First-principles data

At the r2SCAN level, PtGe$_{2}$ (platinum germanide) (space group Pnnm) (remark: without LO-TO splitting) shows a top optical phonon of 253 cm-1.